DFT results

Formula, System, Method, Remark, Base-10 logarithm of the uptake rate on Ru(0001) relative to SiOCH at 150 °C
"bare Ru(0001) versus methylated amorphous SiO2 (a model of SiOCH), with 2.8 Si-CH3 and 1.4 OH per nm²", "initial uptake of RuO4 after the inhibitor CF3COOH (100 Pa; a layer with a one-molecule gap in each cell wherever it stays), at 10 Pa precursor", transition-state theory on r2SCAN+rVV10 (no better than guessing on published processes), "this method missed its lab check on sticking probabilities; first steps on ideal surfaces, not a film's selectivity; one patch of a glass that a learned potential made; the slab may have a lower form; this approach missed its lab check on selectivity", 3.9